Computed values

silicon dangling bond with two Si neighbors and one O neighbor, near the interface of a HfO2/SiO2 bilayer on Si(001), 0.6 Å into the Si from interface 1, the upper (001) face of Si against SiO2, total charge 0, reaction: Si• + NH3 → Si-NH2 + H by RPBE (remark: one path at one site in one model; the bonds that change differ from those named; the released atom ends up bonded, not free; may include a change elsewhere in the stack; the products have a lower arrangement; not checked against measurements) -> activation energy of the reverse reaction 0.65 eV
3C-SiC, Zr_C, defect charge +2, off-center Zr resembling an interstitial next to a vacancy, scattering by free carriers excluded, 1e20 defects per cm³, at 300 K within the RTA by PBEsol (partly with r²SCAN force constants) + T-matrix and Boltzmann transport (remark: the same calculation in r2SCAN missed its lab check on dopants that give free carriers; the defect's scattering is probably a little low; may not be converged in the phonon mesh; from a small supercell, whose images affect the defect strongly) -> 50% accumulation frequency of the lattice thermal conductivity 1.8 THz, phonon mean free path at 50% cumulative thermal conductivity 2800 nm
orthorhombic antipolar polymorph of HfO2 with Pbca symmetry, polar-phase (001) in-plane lattice, ε_∥ = 0%, this phase in its lowest-energy epitaxial orientation by PBEsol (remark: not checked against measurements) -> ΔE vs. polar Pca21 film -15.7 meV per formula unit
ScSi [Cmcm, #63], Si_Sc-V_Sc pair by PBEsol (remark: the same calculation in r2SCAN missed its lab check on diffusion in compounds; its lowest form is 2 × Sc vacancy plus Si interstitial) -> effective defect formation energy in the stoichiometric compound at 300 °C 4.68 eV